{"compound": "hydroxylated α-cristobalite SiO₂(101) with 4.9 single silanols per nm²", "system": "reaction O-AlMe(OiPr)* + OH → O-Al(OH)(OiPr)* + Me (ligand's substitution by a radical; following O-H* + AlMe2(OiPr) → O-AlMe(OiPr)* + CH4; the grafted Al is bonded to one O and one OH of the surface), lateral cell area of 1.63 nm²", "method": "r2SCAN+rVV10", "remark": "an electron probably moves on adsorption; the surface has already gained unpaired spins", "ΔE_ZPE of adsorption, prior to reaction [eV]": 0.08}
{"compound": "adsorbate-free InAs(110)", "system": "etch step *In + *AsH2 + HBr(g) → *In-Br + AsH3(g) (HBr turning AsH2 into AsH3; once the site has reacted with 2 HBr), 1.57 nm² slab model", "method": "r2SCAN+rVV10", "ΔZPE_ads (before reaction) [eV]": 0.02, "ΔZPE of reaction (isolated reactants to isolated products) [eV]": 0.02}
{"compound": "hydroxylated monoclinic ZrO2(-111), with 4.5 bridging OH per nm²", "system": "reaction O-H* + Si2Cl6 → O-Si(SiCl3)Cl2* + HCl (first ligand exchange; SiCl3 = trichlorosilyl), 1.33 nm² cell", "method": "r2SCAN+rVV10", "remark": "includes a rearrangement of the surface", "ΔE_ZPE for reactant adsorption before reaction [eV]": 0.02}
{"compound": "2×1-reconstructed Si(100) surface with each dimer atom capped by a single hydrogen atom", "system": "reaction Si-H* + Zr(NEtMe)4 → Si-NEtMe* + ZrH(NEtMe)3 (ligand's swap with surface hydrogen), lateral cell size 1.18 nm²", "method": "r2SCAN+rVV10", "ΔE_ZPE for reactant adsorption before reaction [eV]": 0.00, "ΔZPE (separated reactants → separated products) [eV]": -0.02}